DFT results

compound  system  method  remark  ⁷¹Ga NMR quadrupolar coupling parameter C_Q [MHz]
amorphous 3:2:1 indium-gallium-zinc oxide  Ga atom (bonded to 4 O; 2.57 Å from the defect) at interstitial H (charge +1; as a hydroxyl; nearest metals Ga at 2.4 Å, Ga at 2.6 Å, Ga at 2.6 Å, In at 2.6 Å and In at 2.9 Å)  LAK on r2SCAN geometries  such values missed their lab check; a learned potential made the glass  -20.4